At the r2SCAN meta-GGA level, HfRhBi (space group F-43m) shows a formation enthalpy of -0.74 eV per atom.
At the HSE06+D3(BJ) level, ReTaHf2S4Se4 (space group C2/m) shows a theoretical bandgap of 0.00 eV.